{"formula": "amorphous InGaZnO4 (cooled at 270 K/ps)", "case": "O atom (neighbours Zn at 1.96 Å (which has 4 O), Zn at 1.99 Å (5 O), In at 2.08 Å (4 O), Zn at 2.16 Å (4 O); 3.14 Å from the defect) at an O vacancy holding one H (charge +1; as H on metal; the missing O was bonded to 2 In and 1 Ga; nearest metals Ga at 1.5 Å, In at 2.2 Å, In at 2.7 Å, Ga at 3.5 Å and Ga at 3.6 Å)", "xc": "LAK ΔSCF on r2SCAN geometries", "remark": "not checked against measurements; a learned potential made the glass; without the cell's charged background, about 0.2 eV higher per unit of positive charge", "O 1s chemical shift in binding energy, referenced to the average of all O sites in the defect-free film [eV]": -0.26}